Calculated properties

[r²SCAN] Fe2CoB2 [P4/mbm]: shear modulus = 157 GPa, Young's modulus = 387 GPa
[r²SCAN] Sc2ZnGe2 [P4/mbm, tetragonal]: shear modulus = 60 GPa, Young's modulus = 150 GPa
[r2SCAN+U] Cu3MgAs4O14 [P1]: shear modulus = 40 GPa, Young's modulus = 102 GPa
[r²SCAN] GeSiS4 [I-4, tetragonal]: shear modulus = 19 GPa, Young's modulus = 46 GPa